DFT results

| compound | symmetry | method | remark | result |
|---|---|---|---|---|
| AsInOSr | P6₃mc, No. 186 | r2SCAN+SOC | - | undoped electrical conductivity over relaxation time along the a axis at 900 K 0.0016 ×10¹⁸ per Ω m s; relaxation-time-normalized electrical conductivity of the undoped crystal parallel to the c axis at 900 K 0.00045 ×10¹⁸ per Ω m s |
| Al₂Ru | I4/mmm, No. 139 | r2SCAN+SOC | The undoped crystal's own electrons and holes change the coefficient by 10 μV/K or more up to 10¹⁹ per cm³ at 300 K, up to 10²⁰ at 600 K and up to 10²⁰ at 900 K, and the second set's often at heavier doping and lower temperature too. Those values hang on the overlap, and on giving electrons and holes the same relaxation time. HSE06 gives these bands a gap of 0.45 eV | electrical conductivity per relaxation time σ/τ of the undoped material at 300 K 6.8 ×10¹⁸ per Ω m s; electrical conductivity per relaxation time σ/τ of the undoped material at 600 K 15 ×10¹⁸ per Ω m s; electrical conductivity per relaxation time σ/τ of the undoped material at 900 K 26 ×10¹⁸ per Ω m s |
| delafossite AgInO2 | R-3m | r2SCAN+SOC | The undoped crystal's own electrons and holes change the coefficient by 10 μV/K or more up to 10¹⁸ per cm³ at 600 K and up to 10¹⁹ at 900 K, and the second set's often at heavier doping and lower temperature too. Those values, of which some even have their sign reversed, hang on the gap, and on giving electrons and holes the same relaxation time. r2SCAN usually makes a gap too narrow. HSE06 gives these bands a gap of 1.61 eV | undoped electrical conductivity over relaxation time along the a axis at 600 K 0.013 ×10¹⁸ per Ω m s; undoped electrical conductivity over relaxation time along the a axis at 900 K 0.21 ×10¹⁸ per Ω m s; relaxation-time-normalized electrical conductivity of the undoped crystal parallel to the c axis at 600 K 0.015 ×10¹⁸ per Ω m s; relaxation-time-normalized electrical conductivity of the undoped crystal parallel to the c axis at 900 K 0.25 ×10¹⁸ per Ω m s |
| Ca₆FNSi₂ | Fm3̄m, No. 225 | r2SCAN+SOC | The undoped crystal's own electrons and holes change the coefficient by 10 μV/K or more up to 10¹⁸ per cm³ at 600 K and up to 10¹⁹ at 900 K, and the second set's often at heavier doping and lower temperature too. Those values hang on the gap, and on giving electrons and holes the same relaxation time. r2SCAN usually makes a gap too narrow. HSE06 gives these bands a gap of 0.66 eV | electrical conductivity per relaxation time σ/τ of the undoped material at 300 K 0.0015 ×10¹⁸ per Ω m s; electrical conductivity per relaxation time σ/τ of the undoped material at 600 K 0.16 ×10¹⁸ per Ω m s; electrical conductivity per relaxation time σ/τ of the undoped material at 900 K 0.97 ×10¹⁸ per Ω m s |
| PtTaTe₅ | Cmcm, No. 63 | r2SCAN+SOC | The undoped crystal's own electrons and holes change the coefficient by 10 μV/K or more up to 10²¹ per cm³ at 300 K, up to 10²¹ at 600 K and up to 10²¹ at 900 K, and the second set's often at heavier doping and lower temperature too. Those values, of which some even have their sign reversed, hang on the overlap, and on giving electrons and holes the same relaxation time. r2SCAN can close a real gap | relaxation-time-normalized electrical conductivity of the undoped crystal parallel to the c axis at 300 K 130 ×10¹⁸ per Ω m s; relaxation-time-normalized electrical conductivity of the undoped crystal parallel to the c axis at 600 K 130 ×10¹⁸ per Ω m s; relaxation-time-normalized electrical conductivity of the undoped crystal parallel to the c axis at 900 K 130 ×10¹⁸ per Ω m s |
| gray tin (elemental tin) | - | HSE06+SOC | - | electrical conductivity per relaxation time σ/τ of the undoped material at 300 K 0.84 ×10¹⁸ per Ω m s; electrical conductivity per relaxation time σ/τ of the undoped material at 600 K 3.4 ×10¹⁸ per Ω m s; electrical conductivity per relaxation time σ/τ of the undoped material at 900 K 7.3 ×10¹⁸ per Ω m s |
| ordered Hg₀.₅Cd₀.₅Te | P3m1, No. 156 | r2SCAN+SOC | The undoped crystal's own electrons and holes change the coefficient by 10 μV/K or more up to 10¹⁹ per cm³ at 300 K, up to 10¹⁹ at 600 K and up to 10²⁰ at 900 K, and the second set's often at heavier doping and lower temperature too. Those values, of which some even have their sign reversed, hang on the gap, and on giving electrons and holes the same relaxation time. r2SCAN usually makes a gap too narrow. HSE06 gives these bands a gap of 0.34 eV | undoped electrical conductivity over relaxation time along the a axis at 300 K 0.28 ×10¹⁸ per Ω m s; undoped electrical conductivity over relaxation time along the a axis at 600 K 0.95 ×10¹⁸ per Ω m s; undoped electrical conductivity over relaxation time along the a axis at 900 K 1.9 ×10¹⁸ per Ω m s; relaxation-time-normalized electrical conductivity of the undoped crystal parallel to the c axis at 300 K 0.20 ×10¹⁸ per Ω m s; relaxation-time-normalized electrical conductivity of the undoped crystal parallel to the c axis at 600 K 0.73 ×10¹⁸ per Ω m s; relaxation-time-normalized electrical conductivity of the undoped crystal parallel to the c axis at 900 K 1.5 ×10¹⁸ per Ω m s |
| Y3ScS6 | P21/m | HSE06+SOC | - | electrical conductivity per relaxation time σ/τ of the undoped material at 900 K 5.7e-05 ×10¹⁸ per Ω m s |
| As2TeSe2 | R-3m | HSE06+SOC | - | electrical conductivity per relaxation time σ/τ of the undoped material at 300 K 0.00021 ×10¹⁸ per Ω m s; electrical conductivity per relaxation time σ/τ of the undoped material at 600 K 0.087 ×10¹⁸ per Ω m s; electrical conductivity per relaxation time σ/τ of the undoped material at 900 K 0.83 ×10¹⁸ per Ω m s |
| GaAs (gallium monoarsenide) | - | r2SCAN+SOC | The undoped crystal's own electrons and holes change the coefficient by 10 μV/K or more up to 10¹⁸ per cm³ at 900 K, and the second set's often at heavier doping and lower temperature too. Those values hang on the gap, and on giving electrons and holes the same relaxation time. r2SCAN usually makes a gap too narrow. HSE06 gives these bands a gap of 1.26 eV | electrical conductivity per relaxation time σ/τ of the undoped material at 600 K 0.00077 ×10¹⁸ per Ω m s; electrical conductivity per relaxation time σ/τ of the undoped material at 900 K 0.023 ×10¹⁸ per Ω m s |
| BiO₃Sr | R3̄c, No. 167 | r2SCAN+SOC | The undoped crystal's own electrons and holes change the coefficient by 10 μV/K or more up to 10²¹ per cm³ at 300 K, up to 10²¹ at 600 K and up to 10²¹ at 900 K, and the second set's often at heavier doping and lower temperature too. Those values hang on the overlap, and on giving electrons and holes the same relaxation time. r2SCAN can close a real gap. HSE06 gives these bands no gap | electrical conductivity per relaxation time σ/τ of the undoped material at 300 K 220 ×10¹⁸ per Ω m s; electrical conductivity per relaxation time σ/τ of the undoped material at 600 K 220 ×10¹⁸ per Ω m s; electrical conductivity per relaxation time σ/τ of the undoped material at 900 K 220 ×10¹⁸ per Ω m s |
| α-MgNa₂Pb | - | HSE06+SOC | - | undoped electrical conductivity over relaxation time along the a axis at 300 K 23 ×10¹⁸ per Ω m s; undoped electrical conductivity over relaxation time along the a axis at 600 K 25 ×10¹⁸ per Ω m s; undoped electrical conductivity over relaxation time along the a axis at 900 K 28 ×10¹⁸ per Ω m s; relaxation-time-normalized electrical conductivity of the undoped crystal parallel to the c axis at 300 K 5.0 ×10¹⁸ per Ω m s; relaxation-time-normalized electrical conductivity of the undoped crystal parallel to the c axis at 600 K 6.2 ×10¹⁸ per Ω m s; relaxation-time-normalized electrical conductivity of the undoped crystal parallel to the c axis at 900 K 8.6 ×10¹⁸ per Ω m s |
| NbO₂ (niobium(IV) oxide) | C2/m, No. 12 | HSE06+SOC | - | electrical conductivity per relaxation time σ/τ of the undoped material at 300 K 0.0058 ×10¹⁸ per Ω m s; electrical conductivity per relaxation time σ/τ of the undoped material at 600 K 0.37 ×10¹⁸ per Ω m s; electrical conductivity per relaxation time σ/τ of the undoped material at 900 K 1.7 ×10¹⁸ per Ω m s |
| iridarsenite (iridium diarsenide) | P2₁/c, No. 14 | r2SCAN+SOC | The undoped crystal's own electrons and holes change the coefficient by 10 μV/K or more up to 10¹⁸ per cm³ at 900 K, and the second set's often at heavier doping and lower temperature too. Those values hang on the gap, and on giving electrons and holes the same relaxation time. r2SCAN usually makes a gap too narrow. HSE06 gives these bands a gap of 1.28 eV | electrical conductivity per relaxation time σ/τ of the undoped material in its most conductive direction at 600 K 0.0020 ×10¹⁸ per Ω m s; electrical conductivity per relaxation time σ/τ of the undoped material in its most conductive direction at 900 K 0.068 ×10¹⁸ per Ω m s; σ/τ (no doping, second principal direction, T = 600 K) 0.0014 ×10¹⁸ per Ω m s; σ/τ (no doping, second principal direction, T = 900 K) 0.052 ×10¹⁸ per Ω m s; intrinsic conductivity per relaxation time σ/τ at 600 K along the least conductive axis 0.0012 ×10¹⁸ per Ω m s; intrinsic conductivity per relaxation time σ/τ at 900 K along the least conductive axis 0.046 ×10¹⁸ per Ω m s |
| Ba₉Ge₄O | I4/m, No. 87 | HSE06+SOC | - | electrical conductivity per relaxation time σ/τ of the undoped material at 300 K 0.00096 ×10¹⁸ per Ω m s; electrical conductivity per relaxation time σ/τ of the undoped material at 600 K 0.14 ×10¹⁸ per Ω m s; electrical conductivity per relaxation time σ/τ of the undoped material at 900 K 0.87 ×10¹⁸ per Ω m s |
| NbPd₂Sn₂Y | Pmn2₁, No. 31 | HSE06+SOC | - | electrical conductivity per relaxation time σ/τ of the undoped material at 300 K 5e-05 ×10¹⁸ per Ω m s; electrical conductivity per relaxation time σ/τ of the undoped material at 600 K 0.033 ×10¹⁸ per Ω m s; electrical conductivity per relaxation time σ/τ of the undoped material at 900 K 0.38 ×10¹⁸ per Ω m s |